{"compound": "Ba6V4SeS15", "space_group": "Cc", "method": "r²SCAN", "volume [Å³ per atom]": 29.4}
{"compound": "HgGa2Al2", "space_group": "R-3m, rhombohedral", "method": "r²SCAN+rVV10", "volume [Å³ per atom]": 18.4}